DFT results

crystal	system	theory	remark	¹⁷O quadrupolar coupling constant C_Q [MHz]
amorphous InGaZnO4 of low density (5.53 g/cm³)	O atom (bonded to 1 In, 1 Ga and 1 Zn at 1.85 to 2.17 Å), defect-free, quenched sample 1	LAK on r2SCAN geometries	such values missed their lab check; a learned potential made the glass	3.60